{"formula": "Mg₂CdHgTe₄", "sg": "Cm", "case": "(001) biaxial strain, ε = -1.5%", "xc": "DFT (PBEsol)", "average electron effective mass [m0]": 0.10}
{"formula": "α-quartz SiO₂", "sg": "P3₂21", "case": "(0001) biaxial strain, ε = -1%", "xc": "Tersoff (force field)", "energy relative to the unstrained structure [meV per atom]": 0.911, "mean in-plane normal stress in the tension-positive convention [GPa]": -1.093}
{"formula": "KAu₃S₂", "sg": "C2/m", "xc": "PET-MAD-S 1.6 (machine-learned potential)", "remark": "without LO-TO splitting", "highest optical phonon frequency at Γ [1/cm]": 366}
{"formula": "delafossite YCuO₂", "sg": "R3̄m", "case": "uniaxial ε_[0001] = +1%, ε_⊥ = 0", "xc": "DFT (PBEsol)", "remark": "without LO-TO splitting", "highest optical phonon frequency at Γ [1/cm]": 659}
{"formula": "TiZr2O6", "sg": "P-3m1", "xc": "HSEsol", "computed energy band gap [eV]": 3.4}
{"formula": "TiSi₂", "sg": "I4/mmm", "case": "lattice parameters set to TiAl₂ values", "xc": "DFT (PBEsol)", "average nearest-neighbour interatomic distance [Å]": 2.743, "average nearest-neighbor distance at the 12-coordinate Si site [Å]": 2.843}
{"formula": "InAl₃O₆", "sg": "R3", "case": "(0001) biaxial strain, ε = +2.4%", "xc": "DFT (PBEsol)", "mean in-plane normal stress in the tension-positive convention [GPa]": 11.09}
{"formula": "Ba₃Cu₃SiGe₂", "sg": "R32", "xc": "SevenNet-0 (machine-learned potential)", "remark": "without LO-TO splitting", "highest optical phonon frequency at Γ [1/cm]": 219}
{"formula": "TaNbW2", "sg": "P2/m", "xc": "LAK", "density of states within about 0.2 eV of the Fermi energy [states/eV per atom]": 0.738}
{"formula": "HfSnS₃Se", "sg": "P3m1", "case": "uniaxial ε_[11̄00] = +2.4%, ε_⊥ = 0", "xc": "rev-vdW-DF2", "average electron effective mass [m0]": 0.47}
{"formula": "ScInN₂", "sg": "R3̄m", "xc": "rev-vdW-DF2", "volume per atom [Å^3/atom]": 12}
{"formula": "Ga4TeSeS2", "sg": "P3m1", "case": "-0.8% biaxial strain in the (0001) plane", "xc": "HSE06@PBE", "computed energy band gap [eV]": 0.9}
{"formula": "Mn3ZnO4", "sg": "R-3m", "xc": "PW91", "computed energy band gap [eV]": 0.0}
{"formula": "NbPtS₄", "case": "freestanding sheet, under an in-plane biaxial strain of +4.8%", "xc": "DFT (PBE)", "work function [eV]": 5.6}
{"formula": "MgLaLuO4", "sg": "I4mm", "xc": "HSE06@PBE", "computed energy band gap [eV]": 4.6}
{"formula": "KBr", "sg": "Fm3̄m", "case": "lattice parameters set to KCl values", "xc": "DFT (PBEsol)", "mean high-frequency relative permittivity": 2.810, "polarization-averaged long-wavelength refractive index": 1.676, "refractive index difference n_e − n_o": 0.000, "measured": "unstrained KBr (phase not stated): electronic permittivity = 2.34 (4 K), refractive index = 1.56 (wavelength not stated; infrared window material)"}
{"formula": "ZrSe", "sg": "P6₃/mmc", "xc": "DFT-LDA", "remark": "without LO-TO splitting", "highest optical phonon frequency at Γ [1/cm]": 234}
{"formula": "BeTeO4", "sg": "I-4", "xc": "DFT-LDA", "volume per atom [Å^3/atom]": 14}
{"formula": "GeSi₃", "sg": "C2", "case": "-4.5% biaxial strain parallel to (001), zero out-of-plane strain", "xc": "MACE-MPA-0 (machine-learned potential)", "energy relative to the unstrained structure [meV per atom]": 52.22, "mean in-plane normal stress in the tension-positive convention [GPa]": -9.378}
{"formula": "BaCaTi₂O₆", "sg": "Pmm2", "xc": "DFT (PBE)", "heat of formation [eV atom⁻¹]": -3.1}
{"formula": "ZrTi3N4", "sg": "P4/mmm", "xc": "GFN1-xTB (tight binding)", "volume per atom [Å^3/atom]": 10}
{"formula": "MoReTe₄", "case": "freestanding sheet", "xc": "r2SCAN meta-GGA", "density of states within about 0.2 eV of the Fermi energy [states/eV per atom]": 0.339}
{"formula": "In₂Ga₂Sb₃P", "sg": "R3m", "case": "(0001) biaxial strain, ε = -1%", "xc": "PET-OMat-S (machine-learned potential)", "volume per atom [Å^3/atom]": 31}
{"formula": "ZrAsBr", "case": "sheet, +2.4% uniaxial strain in its plane, at right angles to a shortest lattice vector", "xc": "DFT-LDA", "energy relative to the unstrained structure [meV per atom]": 3.729, "uniaxial stress as force per unit width (positive for tension) [N/m]": 1.261}
{"formula": "BiP₆", "sg": "C2/m", "case": "uniaxially strained by +1% along [001]", "xc": "PET-OMat-S (machine-learned potential)", "volume per atom [Å^3/atom]": 20}
{"formula": "TiNbRu₄IrAl₃", "sg": "Amm2", "case": "(100) biaxial strain, ε = -2.25%", "xc": "r2SCAN meta-GGA", "energy relative to the unstrained structure [meV per atom]": 19.62, "mean in-plane normal stress in the tension-positive convention [GPa]": -9.536}
{"formula": "Sc₂InN₃", "sg": "Immm", "case": "uniaxially strained by -1.2% along [100]", "xc": "DFT-LDA", "computed smallest valence-to-conduction band gap at the same k-point [eV]": 1.542}
{"formula": "CaCu5-type LaNi5", "sg": "P6/mmm", "xc": "DFT (PBEsol)", "total magnetic moment per atom [Bohr magnetons per atom]": 0.2}
{"formula": "Si₄GeSn₃", "sg": "Cm", "case": "(001) biaxial strain, ε = -1.5%", "xc": "r2SCAN meta-GGA", "longest Sn–neighbour distance in the first coordination sphere [Å]": 2.701, "out-of-plane strain ε_⊥ for the (001) orientation [%]": 1.128}
{"formula": "PbSiCSe", "sg": "R3m", "case": "at 2 GPa", "xc": "DFT (PBE)", "volume per atom [Å^3/atom]": 23}
{"formula": "YSbTe₂Se", "case": "freestanding sheet", "xc": "r2SCAN meta-GGA", "average nearest-neighbour interatomic distance [Å]": 2.940, "thickness d from the bottommost to the topmost atom [Å]": 7.019, "lattice parameter a [Å]": 4.281, "average nearest-neighbor distance at the 6-coordinate Y site [Å]": 2.996}
{"formula": "Mg6N2PSb", "sg": "P4/mmm", "xc": "PET-OMat-S (machine-learned potential)", "incompressibility [GPa]": 83}